Computed values

When TaNbSb2 [Imm2] is calculated with SevenNet-l3i5 (machine-learned potential) (remark: doubtful: it relaxed to a cell whose proportions differ from the given one's by over 8%), the lowest optical phonon frequency at Γ (imaginary shown as negative) is 84.70 1/cm. We ran HSE on VLiF3 [#194] (same cell size and shape as LiTaF3) and found that its calculated energy gap is 3.16 eV.